Computed values

crystal, space group, case, theory, result
Co2NiAgAl4, Cmmm, "(100) surface, 12.1 Å film", r2SCAN, mean distance to the nearest neighbour 2.459 Å; distance between the film's outermost nuclei 11.41 Å; shortest distance between two atoms 2.390 Å
BaVAsO6, P312, "(11-20) surface, 10.0 Å film", HSE06, mean distance to the nearest neighbour 1.795 Å; distance between the film's outermost nuclei 9.969 Å; shortest distance between two atoms 1.598 Å
Ti2Te3(010) slab, "C2/m, #12", 3.7 Å film, r2SCAN, mean distance to the nearest neighbour 2.639 Å; distance between the film's outermost nuclei 5.045 Å; shortest distance between two atoms 2.583 Å
Y2Ge3N4O3, -, "(100) thin film, about 8 Å thick (on the ordered crystal's own axes), with As for the outermost N", PBEsol, mean distance to the nearest neighbour 1.946 Å; height between the outermost atoms 8.283 Å; distance from a replaced site to the nearest atom of the rest of the film 2.548 Å
CoNbGe2, P4/nmm, "(100) surface, 7.4 Å film", r2SCAN, mean distance to the nearest neighbour 2.449 Å; distance between the film's outermost nuclei 5.835 Å; shortest distance between two atoms 2.278 Å
PdCu3, -, "(100) film, about 7 Å thick, with Cd for the outermost Cu", PBEsol, mean distance to the nearest neighbour 2.584 Å; height between the outermost atoms 7.392 Å; distance from a replaced site to the nearest atom of the rest of the film 2.642 Å
Cu3Ge(311) slab, "Pm-3m, #221", 4.4 Å film, r2SCAN, mean distance to the nearest neighbour 2.433 Å; distance between the film's outermost nuclei 3.225 Å; shortest distance between two atoms 2.410 Å
SrAu2Zn2, I4/mmm, "(100) surface, 6.3 Å film", r2SCAN, mean distance to the nearest neighbour 2.733 Å; distance between the film's outermost nuclei 4.158 Å; shortest distance between two atoms 2.600 Å